Calculated properties

Sn₅Ge₂C₃ (R3m) was studied in rSCAN (remark: doubtful: it includes the strain energy of another functional's geometry), where its E_f equals 0.6 eV atom⁻¹.

LuAl2GaN4 (Cmmm) was studied in r2SCAN, where its E_f equals -1.1 eV atom⁻¹.